Relaxed structures from a DFT study of the reaction Ti(OiPr)4 → Ti(OiPr)3* + OiPr* (dissociative adsorption) on bare monoclinic HfO2(-111)

They can include metastable forms and reference structures, such as a clean host or a free molecule. Learned potentials proposed many of the starting structures, and made any amorphous part.

A slab (C12H28Hf36O76Ti), relaxed in r2SCAN+rVV10 with the first 36 atoms held:
153
Lattice="11.8704 0 0 -4.9449 11.0328 0 0 0 30" pbc="T T F"
O 7.925 3.174 6
O 2.319 6.852 6
O -3.286 10.529 6
O 10.59 0.415 6.448
O 4.985 4.093 6.448
O -0.62 7.771 6.448
O 4.385 0.5 6.553
O -1.22 4.177 6.553
O 5.045 7.855 6.553
O 8.164 0.628 6.949
Hf 9.442 2.306 6.904
O 2.559 4.306 6.949
Hf 3.837 5.984 6.904
O -3.046 7.983 6.949
Hf -1.768 9.662 6.904
O 1.771 1.988 7.136
O 8.036 5.665 7.136
O 2.431 9.343 7.136
Hf 3.791 2.556 7.16
Hf -1.815 6.234 7.16
Hf 4.451 9.911 7.16
Hf 6.25 0.095 7.445
Hf 0.579 0.316 7.425
Hf 0.645 3.773 7.445
Hf 6.844 3.994 7.425
Hf 6.91 7.45 7.445
Hf 1.239 7.671 7.425
O 5.826 2.099 7.943
O 0.221 5.776 7.943
O 6.486 9.454 7.943
O -0.571 2.208 8.154
O 5.695 5.886 8.154
O 0.089 9.564 8.154
O 8.513 3.061 8.492
O 2.908 6.738 8.492
O -2.697 10.416 8.492
O 3.73 2.892 9.129
O -1.861 6.566 9.126
O 4.389 10.241 9.13
O 6.637 0.178 9.499
O 1.034 3.856 9.499
O 7.295 7.534 9.5
O 0.226 0.261 9.727
O 6.489 3.951 9.741
O 0.891 7.614 9.736
Hf -0.114 5.69 10.03
Hf 6.144 9.383 10.023
Hf 5.489 2.034 10.057
O 4.218 0.427 10.205
O -1.392 4.104 10.21
O 4.881 7.782 10.23
Hf -0.282 2.241 10.266
Hf 5.966 5.932 10.33
Hf 0.382 9.595 10.261
Hf 8.527 3.497 10.479
Hf 2.938 7.214 10.503
O -1.566 9.02 10.547
Hf -2.667 10.888 10.496
O 9.646 1.67 10.558
O 4.028 5.358 10.581
Hf -2.824 7.449 10.711
Hf 8.355 0.102 10.754
Hf 2.785 3.742 10.752
O 1.755 1.823 11.047
O 8.061 5.502 11.01
O 2.428 9.196 11.045
O 7.221 1.936 11.283
O 1.623 5.598 11.283
O -3.993 9.262 11.276
O 4.503 2.894 11.64
O -1.078 6.564 11.639
O 5.183 10.256 11.621
O -0.261 2.72 12.276
O 0.375 10.02 12.27
O 6.033 6.327 12.363
O 8.777 3.572 12.637
O -2.385 10.881 12.6
O 3.227 7.276 12.661
O 8.002 0.035 12.826
O 2.392 3.641 12.845
O -3.173 7.327 12.807
Hf 7.762 5.421 13.152
Hf 1.398 1.741 13.321
Hf 2.003 5.679 13.317
Hf 2.062 9.147 13.311
Hf -3.603 9.316 13.331
Hf 7.62 1.997 13.466
O 0.245 0.059 13.647
Hf -1.12 6.895 13.608
O 0.882 7.465 13.643
Hf 5.156 10.576 13.572
O 5.656 1.446 13.728
Hf 4.38 3.185 13.678
O 6.446 3.822 13.674
Hf -0.534 10.819 13.844
Hf -1.168 3.454 13.872
O 0.102 5.142 13.865
O 6.39 8.732 13.907
O 9.626 1.527 14.084
O 3.856 5.252 14.116
Hf 4.95 7.196 14.067
O -1.75 8.916 14.235
O 3.915 9.118 14.232
O 3.213 1.602 14.317
O -2.329 5.355 14.295
O 0.345 2.583 14.778
O 0.993 9.976 14.767
O 6.724 5.957 14.906
O 7.725 2.787 15.55
Ti 6.52 4.333 15.757
O 4.86 3.456 15.878
O 4.563 7.237 16.005
H 8.582 1.027 16.12
H 2.817 3.503 16.059
H 4.784 10.01 16.432
H 2.495 8.981 16.498
C 8.236 1.937 16.618
H 10.245 2.753 16.593
H -2.785 6.271 16.594
H 3.704 1.261 16.747
C 3.68 3.419 16.732
H 6.214 9.08 16.925
H 6.303 1.094 17.027
H 3.794 5.522 17.125
C 4.33 8.019 17.149
C 5.17 9.294 17.164
C 9.417 2.598 17.292
H 6.803 6.933 17.345
H 2.262 7.41 17.281
C 2.847 8.332 17.302
C 3.604 2.087 17.449
O 6.988 4.913 17.384
C 7.124 1.56 17.573
H 9.12 3.552 17.726
C 3.686 4.592 17.683
C 8.858 6.42 17.651
H 2.629 2.003 17.933
C 7.379 6.187 17.904
H -2.747 7.443 17.926
H 4.638 7.419 18.022
H 9.796 1.953 18.087
H 6.757 2.432 18.118
H 5.127 9.769 18.147
H 4.38 2.011 18.212
H 2.748 4.611 18.242
H -2.4 5.738 18.245
H 7.502 0.835 18.297
H 2.657 8.832 18.256
H 4.511 4.502 18.393
C 7.023 6.243 19.377
H 5.958 6.067 19.529
H 7.27 7.226 19.784
H 7.585 5.488 19.932

A slab (C12H28Hf36O76Ti), relaxed in r2SCAN+rVV10 with the first 36 atoms held:
153
Lattice="11.8704 0 0 -4.9449 11.0328 0 0 0 30" pbc="T T F"
O 7.924 3.174 6
O 2.319 6.852 6
O -3.286 10.529 6
O 10.59 0.416 6.448
O 4.985 4.093 6.448
O -0.62 7.771 6.448
O 4.385 0.5 6.553
O -1.22 4.177 6.553
O 5.045 7.855 6.553
O 8.164 0.628 6.949
Hf 9.442 2.306 6.904
O 2.559 4.306 6.949
Hf 3.837 5.984 6.904
O -3.046 7.983 6.949
Hf -1.768 9.662 6.904
O 1.771 1.988 7.136
O 8.036 5.665 7.136
O 2.431 9.343 7.136
Hf 3.79 2.556 7.16
Hf -1.815 6.234 7.16
Hf 4.451 9.911 7.16
Hf 6.25 0.095 7.445
Hf 0.579 0.316 7.425
Hf 0.645 3.773 7.445
Hf 6.844 3.994 7.425
Hf 6.91 7.45 7.445
Hf 1.239 7.671 7.425
O 5.826 2.098 7.943
O 0.221 5.776 7.943
O 6.486 9.454 7.943
O -0.571 2.208 8.154
O 5.695 5.886 8.154
O 0.09 9.564 8.154
O 8.513 3.06 8.492
O 2.908 6.738 8.492
O -2.697 10.416 8.492
O 3.73 2.893 9.13
O -1.86 6.566 9.127
O 4.389 10.241 9.131
O 6.637 0.178 9.499
O 1.034 3.856 9.499
O 7.295 7.534 9.5
O 0.227 0.261 9.728
O 6.49 3.951 9.741
O 0.891 7.614 9.736
Hf -0.114 5.69 10.031
Hf 6.144 9.383 10.023
Hf 5.489 2.034 10.057
O 4.218 0.428 10.205
O -1.391 4.105 10.21
O 4.881 7.782 10.229
Hf -0.282 2.241 10.266
Hf 5.966 5.932 10.331
Hf 0.382 9.595 10.261
Hf 8.527 3.497 10.479
Hf 2.939 7.214 10.504
O -1.565 9.02 10.547
Hf -2.667 10.888 10.496
O 9.647 1.67 10.558
O 4.028 5.358 10.581
Hf -2.824 7.449 10.711
Hf 8.356 0.102 10.754
Hf 2.786 3.742 10.752
O 1.755 1.823 11.047
O 8.061 5.502 11.01
O 2.428 9.196 11.046
O 7.221 1.937 11.284
O 1.623 5.598 11.283
O -3.993 9.262 11.276
O 4.504 2.894 11.64
O -1.079 6.563 11.639
O 5.183 10.256 11.621
O -0.26 2.721 12.276
O 0.376 10.021 12.27
O 6.033 6.329 12.362
O 8.778 3.572 12.637
O -2.384 10.882 12.601
O 3.228 7.275 12.661
O 8.003 0.035 12.826
O 2.392 3.642 12.845
O -3.173 7.328 12.806
Hf 7.762 5.422 13.152
Hf 1.399 1.741 13.321
Hf 2.004 5.679 13.317
Hf 2.063 9.147 13.31
Hf -3.602 9.316 13.332
Hf 7.621 1.998 13.466
O 0.245 0.059 13.645
Hf -1.119 6.895 13.607
O 0.882 7.465 13.641
Hf 5.156 10.576 13.572
O 5.657 1.447 13.729
Hf 4.38 3.186 13.678
O 6.446 3.823 13.675
Hf -0.533 10.819 13.844
Hf -1.168 3.454 13.872
O 0.102 5.143 13.867
O 6.391 8.733 13.91
O 9.626 1.527 14.084
O 3.856 5.25 14.115
Hf 4.951 7.195 14.068
O -1.75 8.916 14.234
O 3.916 9.118 14.232
O 3.214 1.603 14.317
O -2.329 5.356 14.294
O 0.345 2.584 14.778
O 0.992 9.975 14.767
O 6.723 5.96 14.904
O 7.731 2.794 15.55
Ti 6.521 4.335 15.755
O 4.864 3.455 15.878
O 4.559 7.232 16.006
H 8.604 1.045 16.128
H 2.823 3.507 16.07
H 4.734 10.006 16.437
H 2.46 8.944 16.486
C 8.252 1.955 16.621
H 10.261 2.772 16.585
H -2.828 6.332 16.572
H 3.705 1.256 16.735
C 3.689 3.414 16.738
H 6.174 9.098 16.943
H 6.326 1.102 17.041
H 3.819 5.512 17.149
C 4.305 8.008 17.149
C 5.125 9.297 17.172
C 9.431 2.63 17.285
H 2.246 7.365 17.259
C 2.815 8.297 17.29
C 3.613 2.077 17.444
O 6.987 4.919 17.383
H 6.761 6.934 17.359
C 7.146 1.575 17.582
C 8.829 6.463 17.634
H 9.133 3.591 17.702
C 3.705 4.579 17.699
H 2.641 1.992 17.935
C 7.359 6.197 17.906
H -2.792 7.487 17.919
H 4.615 7.413 18.024
H 9.811 2 18.093
H 6.775 2.447 18.125
H 4.393 1.991 18.201
H -2.407 5.785 18.21
H 2.608 8.789 18.244
H 5.065 9.771 18.156
H 7.532 0.856 18.309
H 2.768 4.6 18.26
H 4.53 4.476 18.407
C 7.022 6.237 19.384
H 5.962 6.039 19.549
H 7.255 7.222 19.794
H 7.606 5.49 19.926
